Calculated properties

r²SCAN predicts that a (10-2)-oriented surface of Ag5 Cu1 O8 V2 (space group P1) (remark: may be polar) has a surface energy per unit area of 0.51 J/m².
GGA-PBEsol predicts that O3 Rb1 W1 (space group Pm-3m) has a formation energy from the elements of -2.14 eV/atom.
r2SCAN+rVV10 gives a (10-11)-oriented surface of In1 Rh12 Sb10 Se13 (space group P3) a surface energy per unit area of 1.11 J/m².
r2SCAN+rVV10 predicts that cesium sulfide (Cs2S) (space group R-3m) has a magnetic moment per atom of 0.00 μ_B/atom.
r2SCAN+rVV10 gives Ga2 Mo1 (space group Fddd) a magnetic moment per atom of 0.00 μ_B/atom.
r²SCAN predicts that Cu2 Li1 Lu3 S6 (space group P31m) has a density of 5.91 g/cm3, an energy relative to the most stable decomposition products of 19 meV atom⁻¹ and an E_coh of 5.04 eV/atom.
r2SCAN+rVV10 gives the (10-10) surface of BaAl2O4 (space group P6322) a surface energy per unit area of 1.49 J/m².
r²SCAN predicts that In17 Ir4 Y19 (space group P4/m) has a bulk elastic modulus of 68 GPa.